Crystal & Symmetry & System & Theory & Result \\
\hline
BiScF$_6$ & R$\bar{3}$ & - & r2SCAN & birefringence (extraordinary less ordinary index) 0.000 \\
NaMgAt3 & P63/mmc & at 3 GPa & r2SCAN & lowest optical phonon at the zone centre (negative if imaginary) -67.81 cm⁻¹; mean electronic relative permittivity 4.484; long-wavelength refractive index (mean over directions) 2.118 \\
Al$_2$Te$_5$ & I4/m & - & WC & theoretical smallest direct gap 1.481 eV \\
Ga$_2$Al$_2$N$_3$Sb & Cm & - & rSCAN & density of states within about 0.2 eV of the Fermi level 0.182 states/eV per atom \\